Calculated properties

formula & system & functional & remark & total ionization cross section at an incident electron energy of 200 eV [Å²] & total ionization cross section at an incident electron energy of 500 eV [Å²] & total ionization cross section at an incident electron energy of 1000 eV [Å²] \\
\hline
gaseous SO2 & name: sulfur dioxide & binary-encounter-Bethe (BEB) theory on G0W0 levels//ωB97X-D3(BJ) & not checked against measurements & 4.78 & 2.97 & 1.84 \\